compound	system	functional	remark	adsorption energy of the intact molecule, negative when bound [eV]
amorphous Si3N4 with 4.3 NH2 and 4.3 NH per nm²	bis(ethylcyclopentadienyl)ruthenium adsorbed on a full inhibitor layer of (3-aminopropyl)triethoxysilane (bound by APTES → SiC9H22NO3* + H*; 1.7 per nm²), less one molecule per cell,, 1.16 nm² cell	r2SCAN+rVV10	not checked against measurements; one patch of a glass that a learned potential made; the slab has a lower form	-1.20
hydroxylated monoclinic ZrO2(-111), with 4.5 bridging OH per nm², carrying the product of Ru(acac)2(CO)2 → Ru(acac)(CO)2* + acac*	H2 adsorbed, slab cell with a surface area of 1.33 nm²	r2SCAN+rVV10	not checked against measurements; the precursor's own reaction is doubtful	-0.08
a-SiO2 with a Si-CH3 coverage of 4.1 nm⁻²	tetrakis(ethylmethylamido)hafnium adsorbed, slab cell with a surface area of 1.45 nm²	r2SCAN+rVV10	not checked against measurements; one patch of a glass that a learned potential made; the slab may have a lower form	-0.86
amorphous Al2O3 with 7.2 F per nm²	MoCl5 adsorbed on a full inhibitor layer of aniline (bound by aniline → aniline*; 0.9 per nm²), 1.11 nm² cell	r2SCAN+rVV10	not checked against measurements; includes a rearrangement of the surface; one patch of a glass that a learned potential made; the slab has a lower form	-1.06
amorphous MoO3 with 4.1 OH per nm² (a model of molybdenum's native oxide)	MoO2Cl2 adsorbed on a full inhibitor layer of pyridine (bound by pyridine → C5H4N* + H*; 2.0 per nm²), 1.46 nm² cell	HSE06-D3(BJ)//r2SCAN+rVV10	not checked against measurements; a structure isn't fully relaxed; its electronic state is in doubt; one patch of a glass that a learned potential made	-1.50
amorphous HfO2 with no terminating surface groups	tricarbonyl(trimethylenemethane)ruthenium adsorbed on a full inhibitor layer of (dimethylamino)trimethylsilane (bound by SiMe3(NMe2) → SiC3H9* + C2H6N*; 0.8 per nm²), slab cell with a surface area of 1.19 nm²	rev-vdW-DF2//r2SCAN+rVV10	not checked against measurements; one patch of a glass that a learned potential made	-0.85
bare (100) face of TiN	Mo(CO)6 adsorbed on a full inhibitor layer of hexafluoroacetylacetone (enol) (bound by Hhfac → C5HO2F6* + ½ H2; 2.8 per nm²), less one molecule per cell,, slab cell with a surface area of 1.78 nm²	optB88-vdW//r2SCAN+rVV10	not checked against measurements; its electronic state is in doubt	-0.63
clean W(110) surface	trichloro(cyclopentadienyl)hafnium adsorbed on a full inhibitor layer of butanethiol (bound by BuSH → C4H9S* + ½ H2; 6.1 per nm²), slab cell with a surface area of 1.48 nm²	rev-vdW-DF2//r2SCAN+rVV10	not checked against measurements	-0.29